ordered Ba₀.₁₂₅Sr₀.₈₇₅NbO₃ in Pm3̄m
functional: DFT (r2SCAN)
R at λ = 450 nm: 6 %
R at λ = 550 nm: 16 %
R at λ = 633 nm: 83 %
R at λ = 650 nm: 85 %

Sr3HgBr8 in R-3m
functional: hybrid DFT (HSE06)
computed minimum direct band gap: 2.78 eV
computed electronic band gap Eg with SOC included: 2.70 eV
computed smallest same-k valence-to-conduction gap with SOC: 2.70 eV

AgNi₁₂Mn₃ in P4/mmm
functional: r2SCAN+SOC
silver orbital moment m_orb for S ∥ c: 0.008 μB
orbital moment of Ag for a-axis magnetisation: 0.002 μB

Al₃Ba₅F₁₉ in I4/m
functional: DFT (r2SCAN)
conduction-band effective mass parallel to the ab plane: 0.71 m0
me*[001]: 0.60 m0